First-principles data

Ti$_5$AlPb$_2$ (101) surface in I4/mcm, No. 140, film thickness 6.9 Å | WC | work function φ: 3.44 eV
Ca2Zn2As3 in P-1 | PBEsol+D3 | theoretical HOMO-LUMO gap: 0.182 eV